Computed values

According to r2SCAN, the (110) CuAl2-type AgIn2 surface (terminated by In over 2 Ag and, on the other side, terminated by 2 In over In) has a mean surface energy γ of 0.55 J m-2 and an average isotropic surface stress (positive = tensile) of 0.8 N/m.
At the r2SCAN+rVV10 level, the (001) Bi4Sb3Te surface [Pm] (terminated by SbTe over Bi and, on the other side, terminated by Bi over Bi and 2 Sb) shows a mean surface energy γ of 0.46 J m-2 and an average isotropic surface stress (positive = tensile) of 0.8 N/m.
According to r2SCAN, the (111) iron trigallide surface [P4_2/mnm] (terminated by 2 Ga over Fe and, on the other side, terminated by Ga over 2 Ga) has a mean surface energy γ of 1.39 J m-2 and an average isotropic surface stress (positive = tensile) of 1.7 N/m.
According to r2SCAN, the (011) RhZn5 surface [Immm] (terminated by Zn over Rh and, on the other side, terminated by Zn over Zn and Zn) has a mean surface energy γ of 1.28 J m-2 and an average isotropic surface stress (positive = tensile) of 2.9 N/m.
At the r2SCAN level, the (101) NdFe4Al8 surface [I4/mmm] (terminated by Al over Fe2Al2 and, on the other side, terminated by Al over NdFe2Al2) shows a mean surface energy γ of 1.73 J m-2 and an average isotropic surface stress (positive = tensile) of 0.5 N/m.
At the r2SCAN level, the (001) Cu7Ag surface [Pmmm] (terminated by Cu over Cu, Cu, Cu, Cu, Cu and Cu and, on the other side, terminated by Ag over Cu) shows a mean surface energy γ of 1.36 J m-2 and an average isotropic surface stress (positive = tensile) of 1.8 N/m.
According to r2SCAN, the (110) filled skutterudite LaPt4Ge12 surface (terminated by 2 Ge over Pt2Ge2 and, on the other side, terminated by Ge over 2 Ge) has a mean surface energy γ of 1.07 J m-2 and an average isotropic surface stress (positive = tensile) of -0.3 N/m.
At the r2SCAN level, the (100) surface of LaCo4B4 [P42/n] (ending in Co over Co and B and, on the other side, ending in La over Co) shows a mean surface energy γ of 1.97 J m-2 and an average isotropic surface stress (positive = tensile) of 0.8 N/m.